PET-MAD-S 1.6 (machine-learned potential) run on orthorhombic Ge1 Ni1 Pt1 (space group Pmmn), (100) slab, 9.8 Å slab finished: surface energy = 1.28 J/m²
PET-OMat-S (machine-learned potential) run on orthorhombic Al1 Re2 Sb1 Y2 (space group Amm2), (010) slab, 8.4 Å slab finished: surface energy = 1.61 J/m²